Calculated properties

CePt (space group Pm$\bar{3}$m) by rSCAN (remark: doubtful: it includes the strain energy of another functional's geometry) -> ΔE relative to Cmcm 136.4 meV per atom
La$_{2}$GaTe (space group P4/mmm) by DFT (LDA) (remark: doubtful: it includes the strain energy of another functional's geometry) -> ΔE relative to Cmcm 75.28 meV per atom
La$_{3}$Cu (space group Imm2) by DFT (LDA) (remark: doubtful: it includes the strain energy of another functional's geometry) -> ΔE relative to Cmcm 45.17 meV per atom
PuPt (space group Pm$\bar{3}$m) by DFT-HSE06 (remark: doubtful: it includes the strain energy of another functional's geometry) -> ΔE relative to Cmcm 374.1 meV per atom
YGe (space group F-43m) by DFT-HSE06 (remark: doubtful: it includes the strain energy of another functional's geometry) -> ΔE relative to Cmcm 1167 meV per atom
IrSn (space group Cmcm) by PET-OMAD-S (machine-learned potential) -> ΔE relative to Cmcm 0.00 meV per atom
VC (space group P6$_{3}$/mmc), started as NiAs type by HSEsol (remark: doubtful: it includes the strain energy of another functional's geometry) -> ΔE relative to Cmcm -217.6 meV per atom
Hf$_{2}$FeSi (space group I$\bar{4}$m2) by DFT-r2SCAN (remark: doubtful: the cells may be in different spin or electronic states, so their differences needn't come from the stated change) -> ΔE relative to Cmcm 71.53 meV per atom